Simulation summary

Ba3S2Te in Pnma (compare: mixture) was studied in LDA against the same mixture relaxed again, where its energy in LDA above the mixture of its competing phases equals 36 meV per atom.